MACE-MPA-0 (machine-learned potential) run on RbTl₃La₂In₂O₈ (C2/m) finished: heat of formation = -1.87 eV per atom
r²SCAN+D4 run on RbCuCl3 (I4/mmm), neutral Rb vacancy, 40-atom cell, from the pure elements finished: formation enthalpy = 5.03 eV
SOGGA run on Ca₄PdIn (C2/c) (remark: doubtful: it includes the strain energy of another functional's geometry) finished: heat of formation = -0.39 eV per atom
HSE06 run on Na2Cu2CrTe4 (C2/m), (010) surface, 4.0 Å film (remark: doubtful: it includes the strain energy of another functional's geometry) finished: γ_surf = 0.30 J/m²